Calculated properties

crystal  case  method  remark  maximum of the total ionization cross section σ<sub>ion</sub>(E) for electron collisions [Å²]  peak position of the electron-impact ionization cross section [eV]
gaseous RhCp(PMe3)  name: (cyclopentadienyl)(trimethylphosphine)rhodium  binary-encounter-Bethe (BEB) theory on G0W0 levels//ωB97X-D3(BJ)  not checked against measurements; a ground state's spin is unsure  35.2  68